BaYZn2 (space group #123) by r²SCAN -> field gradient Vzz (Zn) -1.78 ×10²¹ V/m², field gradient's asymmetry (Zn) 0.00, quadrupole coupling size (Zn) 5.26 MHz, highest NQR line (Zn) 1.58 MHz
Ba2SrAlGe2 (space group #72) by r²SCAN -> field gradient Vzz (Ge) -8.43 ×10²¹ V/m², field gradient's asymmetry (Ge) 0.15, quadrupole coupling size (Ge) 39.9 MHz, highest NQR line (Ge) 6.65 MHz